compound & symmetry & case & method & remark & result \\
\hline
amorphous multicomponent oxide with In, Ga and Zn cations in a mole ratio of 3:1:1 & - & O atom (bonded to 2 In and 2 Ga at 1.85 to 2.45 Å), pristine structure from quench run 5 & HSE06 on r2SCAN geometries & such values missed their lab check; a learned potential made the glass; the sign means little, as η is near 1 & ¹⁷O quadrupole coupling constant (C_Q) -3.04 MHz \\
ordered Ga₀.₅Al₀.₅Sb & P-4m2 & vanadium substituting for gallium, ordered alloy, elemental reference states for all atomic chemical potentials & DFT-HSE06 & a hybrid suits this metal reservoir poorly; not checked against measurements & midgap formation energy 0.70 eV; defect charge state q (EF at midgap) 0.00 e; E_f(q = 0, EF = E_VBM) 0.70 eV; E_f(q = -1, EF = E_VBM) 1.44 eV \\
reaction MoH2Cp2* → MoH2(cyclo[CCHCHCHCH])(Cp)* + H* on Mo(321) & - & - & r2SCAN+rVV10//rev-vdW-DF2 & the same calculation in rev-vdW-DF2 missed its lab check; an adsorbate's ring lies on the surface, and has nearly left its metal; it probably has a faster way to split & intrinsic activation energy of the surface step, from the adsorbed reactant 0.44 eV \\
gas-phase silylation MoO2(acac)2 + SiH2Cl2 → MoO2(SiHCl2)(acac) + Hacac & - & Hacac: acetylacetone (enol), acac: acetylacetonate & ωB97X-D3(BJ) & - & bond length r(Mo–O) (reactant 1, reacting bond) 2.00 angstrom; Mo–O Mayer bond order in the first reactant (reacting bond) 0.95; Hirshfeld charge of Mo in the first reactant 0.93 e; reacting H-Si bond distance in reactant 2 1.47 angstrom; Mayer bond order of the reacting H-Si bond in the second reactant 0.94 \\
amorphous In-Ga-Zn oxide (In:Ga:Zn = 2:3:1) & - & O atom (bonded to 1 Ga and 2 Zn; to 1 Ga and 3 Zn without the defect; 3.34 Å from the defect) at an O vacancy (charge +2; the missing O was bonded to 1 In and 2 Ga; nearest metals Ga at 2.4 Å, In at 2.5 Å, Ga at 3.4 Å, In at 3.4 Å and Ga at 3.4 Å) & DFT-r2SCAN & such values missed their lab check; a learned potential made the glass; includes a lasting rearrangement of the glass & ¹⁷O quadrupole coupling constant (C_Q) 5.14 MHz; asymmetry parameter of the nuclear quadrupole interaction 0.34 \\
amorphous oxide of In and Ga in the atomic ratio 2:1 & - & O atom (neighbours In at 2.11 Å (which has 6 O), In at 2.18 Å (4 O), In at 2.24 Å (5 O), In at 2.52 Å (7 O); 3.46 Å from the defect) at an O vacancy holding one H (charge -1; as H on metal; the missing O was bonded to 2 In and 2 Ga; nearest metals In at 1.6 Å, In at 2.0 Å, Ga at 2.2 Å, Ga at 3.0 Å and Ga at 3.3 Å) & r2SCAN ΔSCF & not checked against measurements; a learned potential made the glass; it may ionize in a larger cell; metals trap two of the electrons, and in HSE06 such forms are almost never as stable as charge +1; includes a lasting rearrangement of the glass; without the cell's charged background, about 0.2 eV higher per unit of positive charge & O 1s XPS binding energy shift vs. the mean over O atoms in the defect-free film -1.21 eV \\
cubic yttrium oxide & Ia-3 & complex formed by an oxygen vacancy defect and germanium substituting for yttrium, charge -2, spin 1/2, on the Y site with 6 O at a mean 2.28 Å, about C1 symmetry, nucleus: Y with 5 O at 2.20 to 2.36 Å and 1 Ge at 2.94 Å, 2.94 Å from the atom with the most spin & DD-PBE0 on HSE06 geometries & - & Voronoi atomic spin population ρ 0.089 electrons \\
bilayer of GaSe-type Ga2SeTe (Se-Ga-Ga-Te from the bottom) midway between AbbA BccB and AbbA CaaC stacking & - & stacking order: bottom → top, anions: uppercase & HSE06-D3(BJ) on r2SCAN+rVV10 geometries & not checked against measurements & electrostatic potential offset between vacuum plateaus (top minus bottom) 666.3 mV \\
amorphous multicomponent oxide with In, Ga and Zn cations in a mole ratio of 1:4:1 & - & O atom (neighbours Ga at 1.82 Å (which has 4 O), Ga at 1.88 Å (5 O), Zn at 2.06 Å (5 O)), quenched structure 8, no defects, broadening of 1 eV, energy axis shifted so the ZnO peak matches experiment & r2SCAN with half a core hole & such values missed their lab check; a learned potential made the glass & photon energy at which the O K-edge absorption cross section first reaches 0.25 Mb 532.42 eV; O K-edge XAS centroid (528–548 eV) 539.21 eV; energy of the 1st of 2 peaks in the oxygen K-edge X-ray absorption spectrum 535.1 eV; hν at the 2nd of 2 O K-edge absorption maxima 538.3 eV \\
Al(CH3CH(CH2)CH3)(hfac) adsorbed on Al/Cu-terminated θ-CuAl2(101) & - & hfac: hexafluoroacetylacetonate & r2SCAN+rVV10//rev-vdW-DF2 & the same calculation in rev-vdW-DF2 missed its lab check & energy of formation from Al(s), CH₄(g), H₂O(g), HF(g) and H₂(g) 9.41 eV \\
a Si dangling bond (backed by three O) near the interface of SiO2 on Si(001) (model 2) & - & 2.6 Å into the amorphous SiO2 from interface 1, total charge 0, reaction: Si-H + H2S → Si-SH + H2 & DFT-HSE06 & one path at one site in one model; not checked against measurements & energy of the initial state with respect to a lone neutral passivated site and a free H₂S molecule 0.23 eV; product-state energy referenced to the isolated neutral passivated defect and gaseous H₂S 0.48 eV \\
cubic BN (F-43m) with O on 3.12% of the N sites (2.7×10²¹ cm⁻³) & - & periodic array of neutral dopants, at the undoped r2SCAN lattice, no spin-orbit coupling & HSE06 on r2SCAN geometries & not checked against measurements & ΔEC on doping, lowest sublevel of the split edge -0.801 eV; spectral weight of the lowest CBM-derived level 31 %; energy of the second-lowest split conduction-band-edge level in the doped crystal relative to the undoped edge 0.056 eV; CB-edge spectral weight in the 2nd-lowest split level 67 % \\
diamond cubic silicon & - & complex formed by interstitial silicon and a substitutional arsenic dopant, M_tot = 0 μ_B at q = +1, M_tot = 1 μ_B at q = 0 & DD-r2SCAN & it has rearranged away from the named sites; such values missed their lab check & ΔE_rel at q = +1, initial geometry q = 0 0.26 eV; ΔE_rel at q = 0, initial geometry q = +1 0.34 eV \\
(Sr, Hf)-codoped w-GaN with Sr on 8.33% and Hf on 8.33% of cation sites & - & stress-free, single Ga₄₀Sr₄Hf₄N₄₈ special quasirandom structure, collective polarization reversal through the hexagonal-BN-like intermediate & DFT (LDA) & not checked against measurements & ferroelectric switching barrier 368.2 meV per formula unit; energy difference between the reversed and initial states at fixed dopant positions 19.5 meV per formula unit; Ps along c (ΔP/2) 125.4 μC cm⁻² \\
ScAl & Pm-3m & germanium diffusion via vacancies, replacing aluminum, with an aluminum-site vacancy as its partner & DFT-r2SCAN & - & net Bader charge of the Ge atom in the transition state -1.90 e; μ(Ge) at the transition state 0 μ_B; transition-state relaxation volume 7.0 Å3; nearest germanium-scandium distance at the transition state 2.84 angstrom; nearest germanium-aluminum distance at the transition state 3.40 angstrom \\
Hf(NEtMe)4 adsorbed on hydroxylated monoclinic HfO2(-111), with 2.3 terminal OH, 2.3 bridging OH and 2.3 H2O per nm² & - & coverage 0.76 per nm², reacted: HfC12H33N4 (with H from the surface, on Hf and O) & ωB97M-V//r2SCAN+rVV10 & not checked against measurements; other products may be lower & reactive adsorption energy E_ads vs. gas-phase adsorbate (more negative = stronger binding) -2.97 eV \\
(Sr, Ti)-codoped w-AlN with Sr on 4.17% and Ti on 4.17% of cation sites & - & zero stress, one Al₄₄Sr₂Ti₂N₄₈ SQS supercell, best unconstrained minimum-energy path found for switching 48 f.u. & DFT-PBEsol & not checked against measurements & ferroelectric switching barrier 78.6 meV per formula unit \\
amorphous multicomponent oxide with In, Ga and Zn cations in a mole ratio of 1:2:1 & - & O atom (bonded to 2 Ga and 1 Zn; 2.52 Å from the defect) at interstitial H (charge -1; as a hydroxyl; nearest metals Zn at 2.3 Å, Zn at 2.4 Å, Zn at 2.6 Å, Ga at 2.8 Å and Ga at 3.5 Å) & DFT-r2SCAN & such values missed their lab check; a learned potential made the glass; metals trap two of the electrons, and in HSE06 such forms are almost never as stable as charge +1; includes a lasting rearrangement of the glass & ¹⁷O quadrupole coupling constant (C_Q) 4.26 MHz; asymmetry parameter of the nuclear quadrupole interaction 0.56 \\
non-crystalline HfO₂ on top of a single WSe₂ monolayer & - & Hf atom (bonded to 7 O at 2.05 to 2.54 Å and 1 F at 2.08 Å; bonded to the added F; 3.0 Å into the amorphous HfO2 from the interface) at an O dangling bond (backed by two Hf) with F in place of the O (charge 0; 1.4 Å into the amorphous HfO2 from the interface) in a stack & HSE06 ΔSCF on HSE06+D3(BJ) geometries & atoms' shifts narrowly missed their lab check; one small model of the interface; the frozen core made Hf's shifts 21% too large in test molecules & Hf 4f core-level shift with respect to the mean binding energy in the interior of a-HfO₂ without the defect 0.95 eV \\
α-alumina & R-3c & complex formed by carbon substituting for oxygen and carbon substituting for oxygen, charge 0, spin 1, about C1 symmetry, nucleus: O with 4 Al at 1.83 to 2.06 Å, 3.48 Å from the atom with the most spin & DFT-HSE06 & - & Np↑ − Np↓ in the atom's PAW sphere 0.015 electrons \\
NH2 adsorbed on Rh(211) precovered with 9.4 NH per nm² & - & 1.07 nm² cell & rev-vdW-DF2 & this method missed its lab check on clean surfaces & formation energy w.r.t. NH₃(g) + H₂(g) -0.11 eV; ΔE_ads relative to the clean surface (positive = weaker adsorption) 0.88 eV \\
hydroxylated (0001) surface of hexagonal La₂O₃ with 10.0 OH groups per nm² & - & reaction OH* + tBuOH → OtBu* + H2O (surface group's replacement), surface cell area 1.20 nm² & ωB97M-V//r2SCAN+rVV10 & not checked against measurements; the product isn't quite the equation's & ΔE_rxn from the separated reactants to the separated products -0.05 eV; ΔE_rxn from the separated reactants to the adsorbed products, prior to desorption -0.56 eV; desorption energy of the gaseous product 0.52 eV \\
amorphous Ga2O3 & - & O atom (bonded to 3 Ga at 1.80 to 1.96 Å), defect-free, quenched sample 8 & HSE06 on r2SCAN geometries & such values missed their lab check; a learned potential made the glass & ¹⁷O quadrupole coupling constant (C_Q) 5.44 MHz \\
Sr-substituted polar orthorhombic HfO₂ with Sr on 6.25% of cation sites and 3.12% of the O sites vacant to compensate it & - & (111) film, -2% biaxial strain, Hf₃₀Sr₂O₆₂ SQS cell, homogeneous polarization switching via Pbcm with O crossing the cation planes & DFT-PBEsol & not checked against measurements & ferroelectric switching barrier 131.3 meV per formula unit; energy difference between the reversed and initial states at fixed dopant positions 1.0 meV per formula unit; Ps along c (ΔP/2) 63.1 μC cm⁻² \\
α-cristobalite SiO₂(101) slab bearing 4.9 single silanols (≡Si-OH) per square nanometer of surface & - & band of the scissor of CH2 bonded to C and N (mixed with the antisymmetric deformation of CH3 bonded to C; 5 modes per cell) at the reacting site after the step O-H* + Hf(NEt2)4 → O-Hf(NEt2)3* + HNEt2, 1.6 nm² supercell & DFT-PBEsol & such values missed their lab check in r2SCAN+rVV10; the product may have lower forms & intensity-weighted ⟨ν̃_harm⟩ 1420 1/cm \\
Pt(CO)₃⁻ formation by DEA to Pt(CO)₃(py) with loss of pyridine in the gas phase & - & py: pyridine & PBE0-D3(BJ)//ωB97X-D3(BJ) & not checked against measurements & Eth (thermochemical, 0 K) -1.08 eV \\
pristine Co(0001) & - & C atom (bonded to 3 H and C; 2.7 Å above the adsorbate-free surface's top heavy atom) of intact adsorbed AlEt3, at a coverage of 1.19/nm² & RPBE ΔSCF on r2SCAN+rVV10 geometries & its lab check passed, but had no case like this; partly dissociated, with a bond stretched by over 18%; at best metastable, as a reacted form is lower & C 1s binding energy (referenced to the Fermi level, calibrated to one measured line) 284.35 eV \\
Al₂O₃ film on the Al₀.₂₅Ga₀.₇₅N(0001) substrate & - & O atom (bonded to 1 Ga at 1.85 Å and 2 Al at 1.85 to 1.89 Å; 2.9 Å from the defect's centre; 0.9 Å into the amorphous Al2O3 from the interface at the Ga face (0001) of Al0.25Ga0.75N) at an N vacancy with added F (charge +2; 1.4 Å into the Al0.25Ga0.75N from the interface at the Ga face (0001) of Al0.25Ga0.75N) in a stack & r2SCAN ΔSCF on HSE06 geometries & atoms' shifts narrowly missed their lab check; one small model of the interface; the glass has partly ordered & O 1s core-level shift (CLS) referenced to the same atom in the defect-free cell 1.14 eV \\
amorphous oxide of In and Zn in the atomic ratio 1:2 & - & O atom (of those within 4 Å) whose 1s level changes most at an O vacancy (charge +2) & r2SCAN with half a core hole & such values missed their lab check; a learned potential made the glass; some sites aren't minima in HSE06; some sites include a lasting rearrangement of the glass & ⟨ΔE_centroid⟩ (O K-edge XAS, same atom with defect minus without, mean over 31 sites) -0.20 eV; lowest value over 31 sites of the oxygen K-edge X-ray absorption centroid shift, referenced to the same atom without the defect -0.63 eV; defect-induced shift of the O K-edge XAS centroid for the same atom (highest of 31 sites) 0.17 eV; variability (1 SD) of the shift in the intensity-weighted mean energy of the O K-edge absorption across 31 sites 0.21 eV; shift in the centre of gravity of the O K-edge absorption with respect to the same atom in the absence of the defect, mean across the 3 sites with 2 In and 1 Zn bonded neighbours -0.08 eV; shift in the centre of gravity of the O K-edge absorption with respect to the same atom in the absence of the defect, mean across the 8 sites with 2 In and 2 Zn bonded neighbours -0.17 eV \\
amorphous oxide of Ga and Zn in the atomic ratio 1:2 & - & O atom (bonded to 1 Ga and 2 Zn; 2.63 Å from the defect) at an O vacancy (charge 0; the missing O was bonded to 3 Ga and 1 Zn; nearest metals Ga at 1.6 Å, Ga at 1.7 Å, Ga at 2.1 Å, Zn at 2.4 Å and Ga at 3.1 Å) & HSE06 on r2SCAN geometries & such values missed their lab check; a learned potential made the glass & ¹⁷O quadrupole coupling constant (C_Q) 4.87 MHz \\
an intermediate of the gas-phase protolysis IrF5I + HI → IrF4I2 + HF & - & quartet, whose only reacting bonds are the old Ir-F and the new H-F & ωB97X-D3(BJ) & - & entropy with respect to the infinitely separated reactants (298 K, 1 bar) -121.0 J/(mol K); net Hirshfeld charge on the first reactant moiety -0.24 e; spin density summed over the first reactant's atoms 2.07 \\
O on N's site with added H near the interface of Si3N4 on the polar faces of GaN & - & 3.9 Å deep in GaN, interface 1, Ga-face (0001) GaN/Si₃N₄ & DFT-HSE06 & one site in one model & total spin magnetisation in charge state +2 0.00 μ_B \\